According to ωB97X-D3(BJ), gaseous GeFI3⁺ (doublet, cation of: fluorotriiodogermane) has a lowest Hirshfeld spin population on one I atom of -0.01 and a highest Hirshfeld spin population on one I atom of 0.50.
At the a collision-limit estimate on ωB97M-V//PBE0-D3(BJ) level, the gas-phase reaction GaHEt2 → GaHEt + Et (remark: not checked against measurements) shows a log10 of an upper bound on the high-pressure rate constant in s⁻¹ (200 °C) of -12.5, a log10 of an upper bound on the high-pressure rate constant in s⁻¹ (300 °C) of -6.8 and a log10 of an upper bound on the high-pressure rate constant in s⁻¹ (400 °C) of -2.9.
According to detailed balance with unit sticking on r²SCAN+rVV10//rev-vdW-DF2, HCN adsorbed on Al/Sc-terminated Al3Sc(111) (remark: the same calculation in rev-vdW-DF2 missed its lab check on binding energies) has a log10 of the desorption rate constant in s⁻¹ (200 °C) of -3.4, a log10 of the desorption rate constant in s⁻¹ (300 °C) of 0.1 and a log10 of the desorption rate constant in s⁻¹ (400 °C) of 2.6.
According to r²SCAN+rVV10//rev-vdW-DF2, beta-triniobium octabromide (remark: not checked against measurements; open d shells are described poorly without a U) has an energy of formation (from solid Nb and Br₂ gas) of -1.35 eV/atom.
At the r2SCAN level, a defect pair of interstitial C and interstitial C in cubic diamond (carbon) (charge-state-specific ground-state geometry) (remark: one charge would lose its carrier to a band) shows a transition level above valence band (+1/0) of -0.25 eV, a pressure coefficient of the transition level's height above the valence band (+1/0) of 2 meV/GPa and a pressure coefficient of the transition level's depth below the conduction band (+1/0) of 3 meV/GPa.
According to PBEsol, zinc blende GaN with Si on 12.5% of the cation sites and compensating vacancies on 4.17% of the cation sites (stress-free, one quasi-random Ga40Si6N48 cell) (remark: not checked against measurements) has an energy relative to the wurtzite phase of 12.4 meV per formula unit.
According to ωB97M-V//ωB97X-D3(BJ), the vapor-phase elimination of atomic I from NI3 to give NI2 (remark: not checked against measurements) has a bond dissociation energy at 0 K of 0.95 eV.
According to harmonic transition-state theory on optB88-vdW//rev-vdW-DF2, the reaction Ru(dmbd)(CO)3* → Ru(CH3C(CH)C(CH2)CH3)(CO)3* + H* on Ru(0001) precovered with 7.5 H per nm² (1.59 nm² cell, dmbd: 2,3-dimethylbutadiene) (remark: the same calculation in rev-vdW-DF2 missed its lab check on clean surfaces' barriers; DFT didn't follow the whole path; may be too fast, as any rise to the separated fragments isn't counted) has a log10 of the reaction probability per collision from the gas (300 °C, if the layer doesn't block it) of 0.0.
According to HSE06 on r²SCAN geometries, an O atom (bonded to 4 In; 3.72 Å from the defect) (the higher in coupling of 2 such) at interstitial H (charge -1; as a hydroxyl; nearest metals In at 2.7 Å, In at 2.7 Å, Ga at 2.9 Å, In at 3.0 Å and In at 3.0 Å) in indium gallium oxide (amorphous, 1 In per 1 Ga) (remark: such values missed their lab check; a learned potential made the glass; metals trap two of the electrons, and in HSE06 such forms are almost never as stable as charge +1) has a quadrupole coupling C_Q of ¹⁷O of -1.29 MHz.
According to RPA@PBEsol//r²SCAN+rVV10, PH3 on the bare p(2×2)-reconstructed Si(100) surface with buckled dimers (non-dissociative adsorption, θ = 0.85 nm⁻²) (remark: not checked against measurements) has an adsorption energy (negative if bound) of -1.04 eV.
At the scalar-relativistic PBE0 level, an isolated pair of neutral Be and Ni atoms (lowest electronic state found, relative to the separate atoms) (remark: not checked against measurements) shows an interaction energy (1.4 Å apart) of 0.779 eV, an interaction energy (1.5 Å apart) of -0.108 eV and an interaction energy (1.6 Å apart) of -0.600 eV.
At the RPBE//rev-vdW-DF2 level, C5H4Et adsorbed on Mo(110) (A = 1.75 nm²) (remark: not checked against measurements) shows a mean formation energy per adsorbate (0.6 per nm², against CH4(g) and H2(g)) of 6.84 eV, a mean formation energy per adsorbate (1.1 per nm², against CH4(g) and H2(g)) of 6.99 eV, a mean formation energy per adsorbate (1.7 per nm², against CH4(g) and H2(g)) of 7.04 eV, a mean formation energy per adsorbate (2.3 per nm², against CH4(g) and H2(g)) of 7.18 eV, a mean formation energy per adsorbate (2.9 per nm², against CH4(g) and H2(g)) of 7.44 eV and a mean formation energy per adsorbate (3.4 per nm², against CH4(g) and H2(g)) of 7.91 eV.